Experimentally, Mn5Si3 (P63/mcm) has a thermal conductivity of 6.69 W/(m K) (293 K).
Task: estimate the DFT-r2SCAN result for hexagonal Mn5Si3 (P63/mcm) (at 300 K) (remark: metallic, and in good metals electrons carry most of the heat; the lattice part leaves out scattering by electrons, so may be too high).
Answer: phonon thermal conductivity 8.5 W/mK, isotopically pure lattice thermal conductivity 8.6 W/mK, lattice thermal conductivity κ_L for 100 nm grains 6.1 W/mK, thermal diffusivity of the lattice 3.0 mm²/s, C_V/V 2.87 MJ/(m³ K) and anharmonic linewidth/frequency (heat-capacity-weighted, %) 1.0